formula  symmetry  case  functional  elastic strain energy [meV per atom]  average in-plane stress (tensile positive) [GPa]
NaInS2  R-3m  biaxial ε∥ = +2.4%, (0001) plane  DFT-PBE  8.195  2.619